Simulation summary

Q: What does HSE06 give for a Hf atom (bonded to 2 H at 2.02 Å and 6 O at 2.10 to 2.40 Å; bonded to the added H; 1.4 Å into the monoclinic HfO2 from the interface) at an O vacancy with added 2 H (charge 0; 1.2 Å into the monoclinic HfO2 from the interface) in a stack of (001)-oriented monoclinic HfO2 on amorphous SiO2 (remark: one small model of the interface)?
A: The net charge on Hf from ground-state IAO population analysis is 1.49 e.

Task: estimate the HSE06 result for a Hf atom (bonded to 7 O at 2.06 to 2.26 Å; 3.7 Å into the orthorhombic Hf0.5Zr0.5O2 from the interface) in a stack of orthorhombic Hf0.5Zr0.5O2(100) film on an amorphous SiO2 substrate (remark: one small model of the interface; the alloy is an ordered stand-in).
Answer: net charge on Hf from ground-state IAO population analysis 1.55 e

Task: estimate the HSE06 result for a Hf atom (bonded to 5 O at 1.97 to 2.21 Å and 1 Sb at 3.34 Å; bonded to the added Sb; 2.4 Å into the amorphous HfO2 from the interface) at a Si dangling bond (backed by three Si) with Sb in place of the Si (charge 0; 0.3 Å into the Si from the interface) in a stack of HfO2 on (001) silicon (remark: one small model of the interface).
Answer: net charge on Hf from ground-state IAO population analysis 1.50 e

Task: estimate the HSE06 result for a Hf atom (bonded to 7 O at 2.04 to 2.26 Å; 6.4 Å into the orthorhombic HfO2 from the interface) in a stack of orthorhombic HfO2(100) film on an amorphous Al2O3 substrate (remark: one small model of the interface).
Answer: net charge on Hf from ground-state IAO population analysis 1.55 e

Q: What does HSE06 give for a Hf atom (bonded to 6 O at 1.98 to 2.51 Å; 2.5 Å from the defect's centre; 2.5 Å into the amorphous HfO2 from the interface) at interstitial H (charge +1; 0.2 Å into the amorphous HfO2 from the interface) in a stack of amorphous In3GaZn2O8 capped with amorphous HfO2 (remark: one small model of the interface)?
A: The net charge on Hf from ground-state IAO population analysis is 1.61 e.

Task: estimate the HSE06 on HSE06+D3(BJ) geometries result for a Hf atom (bonded to 5 O at 1.93 to 2.43 Å and 1 S at 2.94 Å; 1.4 Å into the amorphous HfO2 from the interface) in a stack of a-HfO2 on monolayer WS2 (remark: one small model of the interface).
Answer: net charge on Hf from ground-state IAO population analysis 1.48 e

Task: estimate the HSE06 result for a Hf atom (bonded to 7 O at 1.92 to 2.53 Å; 3.5 Å into the amorphous HfO2 from the interface) in a stack of HfO2 on the In-terminated InAs(001) surface (remark: one small model of the interface).
Answer: net charge on Hf from ground-state IAO population analysis 1.58 e

Task: estimate the HSE06 on HSE06+D3(BJ) geometries result for a Hf atom (bonded to 6 O at 1.98 to 2.32 Å; 4.9 Å into the amorphous HfO2 from the interface) in a stack of a-HfO2 on monolayer WSe2 (remark: one small model of the interface).
Answer: net charge on Hf from ground-state IAO population analysis 1.50 e

Task: estimate the HSE06 result for a Hf atom (bonded to 6 O at 1.96 to 2.17 Å; 1.4 Å into the amorphous HfO2 from the SiO2/HfO2 interface nearest the channel's lower face) in a stack of HfO2/SiO2 on a (110)-oriented silicon substrate (remark: one small model of the interface).
Answer: net charge on Hf from ground-state IAO population analysis 1.58 e

Q: What does HSE06 give for a Hf atom (bonded to 5 O at 1.97 to 2.46 Å and 1 N at 2.05 Å; bonded to the added N; 0.9 Å into the amorphous HfO2 from the interface) at an O vacancy with added NH (charge +4; 1.3 Å into the amorphous In2O3 from the interface) in a stack of amorphous In2O3 capped with amorphous HfO2 (remark: one small model of the interface; includes a wider rearrangement of the stack; atoms move off their sites; the passivant doesn't stay bonded at the defect)?
A: The net charge on Hf from ground-state IAO population analysis is 1.52 e.

Task: estimate the HSE06 result for a Hf atom (bonded to 5 O at 1.97 to 2.24 Å and 1 As at 2.91 Å; 1.9 Å into the amorphous HfO2 from the interface) in a stack of HfO2 film on the GaAs(110) substrate (remark: one small model of the interface).
Answer: net charge on Hf from ground-state IAO population analysis 1.53 e

Q: What does HSE06 give for a Hf atom (bonded to 7 O at 1.91 to 2.29 Å; 1.7 Å into the amorphous HfO2 from the interface) in a stack of HfO2 on (001) germanium (remark: one small model of the interface)?
A: The net charge on Hf from ground-state IAO population analysis is 1.47 e.

Q: What does HSE06 give for a Hf atom (bonded to 6 O at 1.98 to 2.43 Å and 1 F at 2.29 Å; bonded to the added F; 2.2 Å into the amorphous HfO2 from the interface) at an O vacancy with added 2 F (charge 0; 0.8 Å into the amorphous HfO2 from the interface) in a stack of amorphous InGaZnO4 capped with amorphous HfO2 (remark: one small model of the interface; includes a wider rearrangement of the stack; atoms move off their sites)?
A: The net charge on Hf from ground-state IAO population analysis is 1.49 e.